Task: estimate the HISS result for the fluorine interstitial (F$_{\mathrm{i}}$) in quartz (silicon dioxide) [P3$_{2}$21] (net magnetization 0 μB (q = +1), 1 μB (q = 0), metastable geometry for q = 0) (remark: the same atoms are lower as another defect; a lower electronic state was found; such values missed their lab check).
Answer: relaxation energy (charge +1, from the geometry of charge 0) 3.12 eV, Huang Rhys factor (charge +1, from the geometry of charge 0) 38, effective phonon energy (charge +1, along the +1/0 configuration coordinate) 80 meV, relaxation energy (charge 0, from the geometry of charge +1) 5.14 eV, Huang Rhys factor (charge 0, from the geometry of charge +1) 110 and effective phonon energy (charge 0, along the +1/0 configuration coordinate) 45 meV

Q: What does DFT-LDA give for SrHfO$_{3}$ (perovskite, 8 f.u. cell, 2 Sn in place of Hf) (unstressed P21/m structure, one quasi-random configuration, a ≤ b ≤ c in pseudocubic notation) (remark: not checked against measurements)?
A: The lattice constant a is 4.026 Å, the lattice constant b is 4.030 Å, the lattice constant c is 4.032 Å, the volume per formula unit is 65.40 Å³, the mean bond angle at the anions that join octahedra is 156.0 degrees and the largest deviation of a cell angle from 90° is 0.4 degrees.

Q: What does RPBE on rescaled r²SCAN geometries give for a freestanding (101) thin film (t = 1.13 nm) of Al$_{3}$Ti (titanium trialuminide) [I4/mmm] (D0₂₂ structure, 13 atomic layers, Al-terminated on both faces with the cut 0.87 Å above the next Al layer)?
A: The density of states at the Fermi level is 0.406 states/(eV atom).

Task: estimate the r²SCAN+rVV10 result for the reaction O-H* + Ta(NMe2)5 → O-Ta(NMe2)4* + HNMe2 (first ligand exchange) on hydroxylated bixbyite In$_{2}$O$_{3}$(111) with 3.4 bridging OH/nm² (lateral cell area of 1.78 nm²).
Answer: Bader charge of the reacting O atom at the transition state -1.30 e, Bader charge of the reacting H atom at the transition state 0.56 e, Bader charge of the reacting Ta atom at the transition state 2.76 e and Bader charge of the reacting N atom at the transition state -1.21 e